Calculated properties

| Formula | Symmetry | Case | Method | Remark | Result |
|---|---|---|---|---|---|
| HfO<sub>2</sub> | No. 29 | Y<sub>Hf</sub>–Al<sub>Hf</sub> pair, in its lowest form at each charge | DD-r2SCAN | not checked against measurements | relaxation volume (charge -2, Fermi level at the valence band top) 5.0 Å³; relaxation volume (charge -2, Fermi level at the conduction band bottom) 1.3 Å³; slope of the formation energy with tensile biaxial strain in the (001) plane (charge -2, Fermi level at the valence band top) -54 meV/%; slope of the formation energy with tensile strain under uniaxial stress along [100] (charge -2, Fermi level at the valence band top) 10 meV/% |
| an extra Ir atom in amorphous LaAlO3 | - | charge +2, Fermi level at mid-gap, mean over cells' lowest sites | DFT-r2SCAN | not checked against measurements; a learned potential made the glass | solution energy (against bulk Ir) 3.20 eV; solution energy (against a free Ir atom) -3.91 eV |
| anatase TiO<sub>2</sub>(101), bare | - | reaction SiCl4 → SiCl3* + Cl* (dissociative adsorption), 1.16 nm² cell | transition-state theory on r2SCAN+rVV10 | this method missed its lab check on barriers; a barrierless path may exist | log10 of the rate of crossing the barrier in s⁻¹ (from the gas at 1 Torr, per free site, 200 °C) 4.4; log10 of the rate of crossing the barrier in s⁻¹ (from the gas at 1 Torr, per free site, 300 °C) 3.9; log10 of the rate of crossing the barrier in s⁻¹ (from the gas at 1 Torr, per free site, 400 °C) 3.5; log10 of the rate constant of crossing the barrier in s⁻¹ (from the adsorbed state, 100 °C) 8.3; log10 of the rate constant of crossing the barrier in s⁻¹ (from the adsorbed state, 200 °C) 9.1; log10 of the rate constant of crossing the barrier in s⁻¹ (from the adsorbed state, 300 °C) 9.6 |
| InAlP<sub>2</sub> | No. 115 | Si<sub>P</sub>, with the pure elements as reservoirs | DFT-HSE06 | not checked against measurements | formation energy with Fermi level in mid gap 1.95 eV; most stable charge with Fermi level in mid gap -1 e; formation energy with Fermi level at valence band top (charge 0) 2.45 eV; formation energy with Fermi level at valence band top (charge -1) 3.08 eV |
| gas-phase protolysis TaHCp2(OH)2 + H2O → TaCp2(OH)3 + H2 | - | - | ωB97X-D3(BJ) | - | reaction entropy at 298 K and 1 bar -13.3 J/(mol K); zero-point contribution to the reaction enthalpy -25.8 kJ/mol |
| ZnInGaO<sub>4</sub> | No. 160 | Mn<sub>Ga</sub>, ordered model, neutral, 4 unpaired electrons, 1e20 defects/cm³, averaged over directions | HSE06 (partly with r2SCAN force constants) + T-matrix and Boltzmann transport | the same calculation in r2SCAN missed its lab check; leaves out scattering by the defect's spin or reorientation; the real, disordered material conducts heat much less well | lattice thermal conductivity at 200 K 41.6 W/(m K); lattice thermal conductivity at 400 K 16.9 W/(m K); lattice thermal conductivity at 600 K 10.5 W/(m K) |
| wurtzite AlN | No. 186 | Mg<sub>Al</sub>–Ge<sub>Al</sub> pair, charge -1, spin 1/2, about C1 symmetry, nucleus: Al with 4 N at 1.86 to 1.91 Å, 3.15 Å from the atom with the most spin | r2SCAN on HSE06 geometries | this charge is never the stable one; rough, as it's sensitive to the k-mesh; the isotropic part lacks core polarization | isotropic ²⁷Al hyperfine coupling a 11.7 MHz; axial ²⁷Al hyperfine coupling b (A∥ = a + 2b) 1.26 MHz |
| monoclinic ZrO<sub>2</sub> | - | Si<sub>Zr</sub>–C<sub>O</sub> pair, charge +3, spin 1/2, on the O site with 3 Zr at a mean 2.09 Å, about C1 symmetry, nucleus: Zr with 6 O at 2.02 to 2.26 Å and 1 C at 2.73 Å, 2.73 Å from the atom with the most spin | DD-PBE0 on HSE06 geometries | - | quadrupole coupling eQVzz/h of ⁹¹Zr 53.5 MHz; net spin on the atom (in its Voronoi cell) 0.083 electrons |
| Ge wet-etch step modeled by Ge-Ge cleavage of the GeH<sub>2</sub>(GeH<sub>3</sub>)-GeH<sub>3</sub> cluster with F⁻(aq) | - | no further explicit waters, etchant at 1 mol/L, direct path with no adduct | r2SCAN-D4/SMD//B3LYP-D4 | this method missed its lab check; the change with temperature is unreliable; rough, as its top isn't a saddle; with so few waters the barrier may be far off; ωB97M-V's barriers for Ge and SiGe are far above those from measured etch rates | log10 of the Eyring rate per bond in s⁻¹ (80 °C, 1 mol/L of etchant) 3.9 |
| amorphous InGaZnO_x (In/Ga/Zn molar ratio 10/1/1) | - | O atom (bonded to 2 In and 1 Ga; 3.10 Å from the defect) at interstitial H (charge -1; as H on metal; nearest metals In at 1.8 Å, Ga at 2.3 Å, In at 2.9 Å, In at 2.9 Å and In at 3.7 Å) | DFT-r2SCAN | such values missed their lab check; a learned potential made the glass; usually not the lowest form at this charge | quadrupole coupling C_Q of ¹⁷O 5.19 MHz; field-gradient asymmetry η 0.21 |
| gas-phase formation of SiH<sub>3</sub>Br and HBr from SiH<sub>2</sub>Br<sub>2</sub> and H<sub>2</sub> by protonolysis | - | - | PW6B95-D3(BJ)//ωB97X-D3(BJ) | - | reaction enthalpy at 298 K 77.4 kJ/mol |
| Bi on Mo's site in free-standing monolayer 2H-MoTe2 | - | - | r2SCAN+rVV10 + SOC | such values missed their lab check | transition level above valence band (+1/0) -0.04 eV; transition level below conduction band (+1/0) 1.07 eV; transition level relative to the vacuum level (+1/0) -4.98 eV; transition level above valence band (0/-1) 0.58 eV; transition level below conduction band (0/-1) 0.46 eV; transition level relative to the vacuum level (0/-1) -4.37 eV |
| CH<sub>3</sub>CHI adsorbed on Ru(0001) with an O precoverage of 9.8 nm⁻² | - | 1.02 nm² cell | rev-vdW-DF2 | - | net Bader charge on the adsorbate 0.09 e; work function change on adsorption -1.06 eV; highest harmonic wavenumber of the adsorbate 3040 cm-1 |
| Σ9 (221) symmetric tilt grain boundary about the [1-10] axis in CsCl-type NiAl with Mn in place of Ni | - | 4.06 solute atoms per nm² | DFT-PBEsol | a lower structure may exist | magnetic moment of the Mn solute 2.54 μB |
| gaseous NiCl2 | - | name: nickel dichloride | binary-encounter-Bethe (BEB) theory on G0W0 levels//ωB97X-D3(BJ) | not checked against measurements | peak total electron-impact ionization cross section 9.49 Å²; electron energy at the peak of the ionization cross section 80 eV |
| VN | P-6m2 | Rh migration by the vacancy mechanism, on V's site, paired with a vacancy of V | PBEsol on r2SCAN geometries | not checked against measurements; activation energies built on it missed their lab check | migration barrier (within the (001) plane) 3.11 eV; upper bound on the migration barrier (in all three dimensions) 3.11 eV; top of the highest hop in which the guest moves (above the lowest guest-vacancy pair) 3.08 eV |